We ran DFT-PBEsol on layered perovskite Sr2RuO4 and found that its DOS within ~0.2 eV of E_F is 0.469 states/eV per atom.
When Ti4VCN4 (#160) ([0001] axis strained uniaxially by +1%) is calculated with optB88-vdW, the DOS within ~0.2 eV of E_F is 0.482 states/eV per atom.
When HfZr2TiSi4 (#6) is calculated with DFT (r2SCAN), the DOS within ~0.2 eV of E_F is 0.252 states/eV per atom.
We ran rev-vdW-DF2 on Pb3Ge7 (#160) and found that its DOS within ~0.2 eV of E_F is 0.171 states/eV per atom.
We ran DFT-PBE on Ir2PtNiSi4 (#6) ((100)-plane biaxial strain: +2.4%) and found that its DOS within ~0.2 eV of E_F is 0.171 states/eV per atom.
We ran LAK on IrRh (#47) and found that its DOS within ~0.2 eV of E_F is 1.072 states/eV per atom.
We ran DFT-PBEsol on Mn2Fe3 (#69) ([010] axis strained uniaxially by -2.4%) and found that its DOS within ~0.2 eV of E_F is 1.307 states/eV per atom, its spin polarization ratio near the Fermi energy is 43.42 %, its maximum local spin moment is 2.200 μB, its E(ε) − E(0) is 4.573 meV/atom and its axial stress under uniaxial loading (tensile positive) is -5.607 GPa.
We ran DFT (LDA) on TiVSi4 (#22) and found that its DOS within ~0.2 eV of E_F is 0.323 states/eV per atom.
When Cr3MnSe4 (#10) ([100] axis strained uniaxially by +2.4%) is calculated with RPBE, the DOS within ~0.2 eV of E_F is 0.723 states/eV per atom, the spin polarization ratio near the Fermi energy is -17.72 % and the maximum local spin moment is 3.753 μB.
When FePdAs (#189) is calculated with DFT-PBE, the DOS within ~0.2 eV of E_F is 1.075 states/eV per atom, the spin polarization ratio near the Fermi energy is -54.16 % and the maximum local spin moment is 2.770 μB.
When CoNiSi4 (#123) is calculated with RPBE, the DOS within ~0.2 eV of E_F is 0.186 states/eV per atom.
We ran LAK on In2SbBi (#99) and found that its DOS within ~0.2 eV of E_F is 0.203 states/eV per atom and its average electron speed at the Fermi level is 6.807 10⁵ m/s.
We ran DFT (r2SCAN) on CoPd3GeSi3 (#6) and found that its DOS within ~0.2 eV of E_F is 0.270 states/eV per atom.
We ran DFT (r2SCAN) on LaTiSi2 (#31) ((001)-plane biaxial strain: +1%) and found that its DOS within ~0.2 eV of E_F is 0.616 states/eV per atom.
When Ni6SbS2 (#107) is calculated with WC, the DOS within ~0.2 eV of E_F is 0.864 states/eV per atom.
When a sheet of NbSSe is calculated with WC, the DOS within ~0.2 eV of E_F is 0.898 states/eV per atom.
When CsLaTi2Se6 (#187) is calculated with DFT (LDA), the DOS within ~0.2 eV of E_F is 0.372 states/eV per atom.
When CaCdPb (#189) is calculated with LAK, the DOS within ~0.2 eV of E_F is 0.145 states/eV per atom.
We ran DFT (LDA) on Ge3C (#115) (remark: doubtful) and found that its DOS within ~0.2 eV of E_F is 0.029 states/eV per atom.
When Ge3As5 (#160) (at 1 gigapascals) is calculated with DFT (r2SCAN) (remark: doubtful: it relaxed to a cell whose proportions differ from the given one's by over 8%), the DOS within ~0.2 eV of E_F is 0.289 states/eV per atom.
We ran WC on Hf4ZrC5 (I4/mmm) (+1.5% biaxial strain in the (001) plane) and found that its DOS within ~0.2 eV of E_F is 0.138 states/eV per atom.
When TaNbC2 (P4/mmm) (+1.5% biaxial strain in the (110) plane) is calculated with DFT-PBEsol, the DOS within ~0.2 eV of E_F is 0.340 states/eV per atom, the average electron speed at the Fermi level is 8.494 10⁵ m/s, the E(ε) − E(0) is 11.38 meV/atom and the mean biaxial stress (tension positive) is 11.42 GPa.
When Fe2Au3Ni3 (#47) (at the lattice parameters of Fe2Pt3Ni3) is calculated with DFT-PBEsol, the DOS within ~0.2 eV of E_F is 1.211 states/eV per atom, the spin polarization ratio near the Fermi energy is -74.50 % and the maximum local spin moment is 2.861 μB.
We ran DFT-PBEsol on CsCl-type LiHg (#221) (at the lattice parameters of LiIn) and found that its DOS within ~0.2 eV of E_F is 0.313 states/eV per atom and its average electron speed at the Fermi level is 11.51 10⁵ m/s.
We ran DFT (r2SCAN) on WN (#187) (at the lattice parameters of NbN) and found that its DOS within ~0.2 eV of E_F is 0.537 states/eV per atom and its average electron speed at the Fermi level is 6.669 10⁵ m/s.
We ran DFT-PBEsol on η-Fe2C (AFM, alternating (001) planes) and found that its DOS within ~0.2 eV of E_F is 0.896 states/eV per atom, its maximum local spin moment is 1.292 μB and its energy relative to the ferromagnetically initialized state is 80.94 meV per Fe atom.
When MoReS4 (#187) is calculated with DFT (LDA), the DOS within ~0.2 eV of E_F is 0.609 states/eV per atom.
When NiPtAgAl (P4mm) is calculated with WC, the DOS within ~0.2 eV of E_F is 0.455 states/eV per atom and the average electron speed at the Fermi level is 5.216 10⁵ m/s.
We ran DFT (r2SCAN) on CsCl-type MgPd (#221) and found that its DOS within ~0.2 eV of E_F is 0.430 states/eV per atom and its average electron speed at the Fermi level is 8.348 10⁵ m/s.
We ran WC on RuCo7 (#123) and found that its DOS within ~0.2 eV of E_F is 1.435 states/eV per atom, its spin polarization ratio near the Fermi energy is -28.00 % and its maximum local spin moment is 1.690 μB.
We ran LDA (VWN) on TaSn (P63/mmc) and found that its DOS within ~0.2 eV of E_F is 1.139 states/eV per atom and its average electron speed at the Fermi level is 2.960 10⁵ m/s.
We ran DFT-PBEsol on Zn2PbSn (#6) ((001)-plane biaxial strain: +1%) and found that its DOS within ~0.2 eV of E_F is 0.403 states/eV per atom and its average electron speed at the Fermi level is 11.02 10⁵ m/s.